Relaxed structures from a DFT study of Al on Zn's site next to Al on Zn's site in ZnTe (F-43m)

They can include metastable forms, forms that only their symmetry keeps from distorting, and reference structures, such as a clean host or a free molecule. Many lattices were held, and may come from another functional. Learned potentials proposed many of the starting structures, and made any amorphous part.

A supercell with the defect (2 Al, 32 Te and 30 Zn atoms), relaxed in r2SCAN:
64
Lattice="0 0 12.2279 0 12.2279 0 -12.2279 0 0" pbc="T T T"
Al -11.857 11.856 0.34
Al -10.079 10.078 0.774
Te -4.614 1.544 1.508
Te -7.615 4.61 1.505
Te -1.545 4.615 1.508
Te -4.611 7.615 1.505
Te -10.645 1.648 1.604
Te -10.766 7.624 1.563
Te -1.647 10.644 1.604
Te -7.625 10.767 1.563
Zn -9.131 6.122 3.047
Zn -6.122 9.132 3.048
Zn -3.134 0.049 3.074
Zn -9.119 0.09 3.135
Zn -6.125 3.083 3.054
Zn -0.049 3.135 3.074
Zn -3.083 6.125 3.054
Zn -0.09 9.118 3.136
Te -1.542 1.542 4.571
Te -10.688 4.605 4.571
Te -4.575 4.575 4.592
Te -7.64 7.64 4.594
Te -10.71 10.71 4.559
Te -4.604 10.688 4.572
Te -7.59 1.575 4.662
Te -1.574 7.589 4.662
Zn -0.009 0.009 6.089
Zn -9.166 3.109 6.128
Zn -3.056 3.056 6.136
Zn -12.224 6.06 6.143
Zn -6.104 6.105 6.116
Zn -9.191 9.192 6.098
Zn -3.109 9.166 6.128
Zn -6.061 12.224 6.143
Te -10.713 1.555 7.608
Te -10.669 7.59 7.605
Te -7.59 10.669 7.606
Te -1.555 10.714 7.608
Te -4.524 1.502 7.694
Te -1.502 4.524 7.694
Te -7.623 4.596 7.661
Te -4.596 7.624 7.661
Zn -9.096 0.05 9.02
Zn -0.05 9.096 9.02
Zn -6.084 3.061 9.157
Zn -3.061 6.084 9.157
Zn -9.073 6.183 9.216
Zn -6.183 9.073 9.217
Zn -2.976 0.004 9.26
Zn -0.004 2.976 9.26
Te -10.627 10.627 10.403
Te -7.664 1.549 10.668
Te -4.535 4.535 10.707
Te -10.692 4.613 10.67
Te -1.549 7.664 10.668
Te -4.613 10.693 10.67
Te -7.723 7.723 10.807
Te -1.349 1.349 10.893
Zn -6.135 6.135 12.107
Zn -6.117 0.034 12.161
Zn -2.989 2.989 12.208
Zn -9.159 3.131 12.194
Zn -0.034 6.117 12.161
Zn -3.131 9.159 12.194

A supercell with the defect (2 Al, 32 Te and 30 Zn atoms), relaxed in HSE06:
64
Lattice="0 0 12.2279 0 12.2279 0 -12.2279 0 0" pbc="T T T"
Al -11.855 11.855 0.341
Al -10.082 10.082 0.8
Te -4.615 1.542 1.506
Te -7.616 4.609 1.503
Te -1.543 4.616 1.506
Te -4.61 7.617 1.503
Te -10.65 1.642 1.594
Te -10.759 7.625 1.556
Te -1.642 10.649 1.594
Te -7.625 10.76 1.556
Zn -9.129 6.123 3.045
Zn -6.123 9.129 3.046
Zn -3.131 0.049 3.073
Zn -9.115 0.09 3.124
Zn -6.124 3.082 3.052
Zn -0.049 3.131 3.073
Zn -3.082 6.124 3.052
Zn -0.089 9.115 3.125
Te -10.708 10.708 4.542
Te -1.541 1.541 4.571
Te -10.687 4.605 4.569
Te -4.575 4.575 4.592
Te -7.642 7.642 4.594
Te -4.605 10.687 4.569
Te -7.591 1.574 4.66
Te -1.574 7.591 4.661
Zn -0.003 0.003 6.083
Zn -9.167 3.109 6.131
Zn -3.056 3.055 6.138
Zn -12.223 6.061 6.145
Zn -6.105 6.105 6.116
Zn -9.195 9.196 6.095
Zn -3.109 9.167 6.131
Zn -6.061 12.223 6.144
Te -10.715 1.551 7.607
Te -10.668 7.595 7.607
Te -7.594 10.668 7.607
Te -1.551 10.715 7.607
Te -4.522 1.501 7.696
Te -1.501 4.521 7.696
Te -7.625 4.6 7.664
Te -4.599 7.625 7.664
Zn -9.101 0.046 9.027
Zn -0.046 9.101 9.027
Zn -6.082 3.062 9.158
Zn -3.062 6.082 9.158
Zn -9.071 6.191 9.223
Zn -6.191 9.071 9.224
Zn -2.968 0.006 9.264
Zn -0.005 2.968 9.264
Te -10.628 10.629 10.424
Te -7.664 1.549 10.666
Te -4.538 4.538 10.711
Te -10.693 4.613 10.665
Te -1.549 7.664 10.666
Te -4.613 10.693 10.665
Te -7.744 7.745 10.824
Te -1.338 1.338 10.907
Zn -6.145 6.145 12.103
Zn -6.118 0.031 12.158
Zn -2.986 2.986 12.209
Zn -9.158 3.129 12.189
Zn -0.031 6.118 12.158
Zn -3.129 9.158 12.189

A supercell with the defect (2 Al, 32 Te and 30 Zn atoms), relaxed in PBEsol:
64
Lattice="0 0 12.2279 0 12.2279 0 -12.2279 0 0" pbc="T T T"
Al -11.906 11.906 0.273
Al -10.129 10.128 0.898
Te -4.61 1.543 1.509
Te -7.614 4.614 1.504
Te -1.544 4.61 1.51
Te -4.615 7.615 1.504
Te -10.637 1.643 1.597
Te -10.77 7.6 1.569
Te -1.643 10.636 1.597
Te -7.601 10.771 1.569
Zn -3.129 0.041 3.074
Zn -9.108 0.085 3.124
Zn -6.125 3.084 3.051
Zn -0.042 3.129 3.074
Zn -9.134 6.116 3.057
Zn -3.085 6.126 3.051
Zn -6.117 9.135 3.057
Zn -0.085 9.107 3.125
Te -10.705 10.705 4.544
Te -1.539 1.538 4.569
Te -10.687 4.597 4.58
Te -4.574 4.574 4.59
Te -7.639 7.639 4.598
Te -4.597 10.686 4.581
Te -7.59 1.574 4.659
Te -1.574 7.59 4.659
Zn -0.004 0.004 6.082
Zn -9.161 3.103 6.133
Zn -3.055 3.054 6.133
Zn -12.219 6.067 6.142
Zn -6.103 6.103 6.113
Zn -9.192 9.192 6.096
Zn -3.102 9.162 6.133
Zn -6.067 12.219 6.142
Te -10.712 1.547 7.608
Te -10.669 7.597 7.611
Te -7.597 10.669 7.611
Te -1.547 10.712 7.608
Te -4.529 1.503 7.687
Te -1.503 4.528 7.687
Te -7.621 4.596 7.66
Te -4.596 7.622 7.66
Zn -9.11 0.04 9.035
Zn -0.04 9.11 9.036
Zn -12.224 2.987 9.244
Zn -6.084 3.061 9.157
Zn -3.061 6.084 9.157
Zn -9.069 6.184 9.212
Zn -6.184 9.069 9.213
Zn -2.987 12.224 9.244
Te -10.604 10.605 10.443
Te -7.661 1.549 10.666
Te -4.541 4.541 10.707
Te -10.689 4.613 10.665
Te -1.549 7.661 10.666
Te -4.613 10.689 10.665
Te -7.736 7.736 10.806
Te -1.366 1.366 10.873
Zn -6.144 6.144 12.102
Zn -6.109 0.038 12.158
Zn -3 3 12.214
Zn -9.153 3.132 12.192
Zn -0.038 6.109 12.158
Zn -3.132 9.153 12.192

A supercell with the defect (2 Al, 32 Te and 30 Zn atoms), relaxed in RPBE:
64
Lattice="0 0 12.2279 0 12.2279 0 -12.2279 0 0" pbc="T T T"
Al -11.889 11.889 0.288
Al -10.127 10.127 0.91
Te -4.619 1.54 1.501
Te -7.609 4.612 1.499
Te -1.541 4.619 1.501
Te -10.747 7.603 1.543
Te -4.612 7.609 1.499
Te -7.603 10.748 1.543
Te -10.644 1.638 1.587
Te -1.637 10.643 1.587
Zn -9.123 6.119 3.049
Zn -6.12 9.124 3.049
Zn -3.13 0.046 3.065
Zn -9.09 0.089 3.112
Zn -6.128 3.08 3.052
Zn -0.048 3.13 3.065
Zn -3.08 6.128 3.052
Zn -0.088 9.089 3.113
Te -10.703 10.703 4.52
Te -1.54 1.54 4.563
Te -10.684 4.598 4.568
Te -4.571 4.571 4.589
Te -7.64 7.64 4.601
Te -4.598 10.684 4.569
Te -7.587 1.576 4.672
Te -1.576 7.586 4.672
Zn -9.167 3.114 6.141
Zn -3.054 3.054 6.135
Zn -12.216 6.054 6.147
Zn -6.101 6.102 6.113
Zn -9.201 9.201 6.091
Zn -3.113 9.167 6.141
Zn -12.226 12.226 6.063
Zn -6.055 12.216 6.147
Te -10.718 1.542 7.602
Te -10.664 7.596 7.61
Te -7.595 10.664 7.61
Te -1.542 10.719 7.603
Te -4.518 1.499 7.698
Te -1.499 4.517 7.698
Te -7.624 4.61 7.674
Te -4.609 7.625 7.674
Zn -9.112 0.038 9.033
Zn -0.038 9.113 9.034
Zn -6.085 3.059 9.156
Zn -3.059 6.084 9.156
Zn -9.056 6.216 9.235
Zn -6.216 9.056 9.236
Zn -2.964 0.003 9.258
Zn -0.002 2.963 9.258
Te -10.599 10.599 10.463
Te -10.689 4.615 10.648
Te -4.615 10.689 10.649
Te -7.672 1.552 10.663
Te -4.539 4.54 10.71
Te -1.552 7.672 10.663
Te -1.337 1.337 10.908
Te -7.786 7.786 10.874
Zn -6.114 0.033 12.14
Zn -0.033 6.114 12.14
Zn -6.153 6.153 12.085
Zn -2.99 2.99 12.214
Zn -9.163 3.138 12.189
Zn -3.138 9.163 12.189
